{"compound": "H_i near the interface of nitrided SiO2 with polar-face 4H-SiC", "system": "2.1 Å into the 4H-SiC from interface 2, the C face, (000-1), of 4H-SiC against nitrided SiO2, bonded to 1 C at charge +1, bonded to 1 C at charge -1", "method": "TASK", "remark": "one site in one model; the same calculation in HSE06 missed its lab check", "(+1/0) charge transition level above the VBM of 4H-SiC [eV]": 0.91, "(0/-1) charge transition level above the VBM of 4H-SiC [eV]": 1.21}